We ran harmonic transition-state theory on rev-vdW-DF2 on the elementary step CoH(PF3)4* → CoH(PF3)3* + PF3* on CoSi(100) (Co/Si termination) precovered with 2.6 PF3 per nm² (supercell area of 1.56 nm²) (remark: this method missed its lab check on clean surfaces' barriers; any barrier to entering the layer is left out; an earlier saddle may be higher; may be too fast, as any rise to the separated fragments isn't counted) and found that its base-10 logarithm of the reaction probability per incident gas molecule at 300 °C, if not blocked by the layer is -0.1.

When the band of the N-C stretch of CH2 bonded to C and N (mixed with the rock of CH3 bonded to C; C-C stretch of CH3 bonded to C; the 3rd highest in wavenumber of 3 such; one mode per cell) at the reacting site before the step O-H* + O-Hf(NEtMe)3* → (O)2Hf(NEtMe)2* + HNEtMe (earlier: Hf(NEtMe)4 binds at O-H and loses NEtMe as HNEtMe) on a-SiO2 with 4.1 surface OH sites per nm² (1.5 nm² surface cell) is calculated with r²SCAN+rVV10 (remark: not checked against measurements; one small patch, and a learned potential made the glass), the IIR per cell (E ⊥ surface) is 0.4 km/mol.